Simulation summary

PBEsol run on Al solute atom in the [001]-tilt Σ5 (210) symmetric grain boundary of bcc Mo, one solute atom per 0.89 nm² (remark: the same calculation in r2SCAN missed its lab check) finished: ΔE_seg for the most stable segregation site, bulk Mo substitutional reference (negative = attractive) = -0.19 eV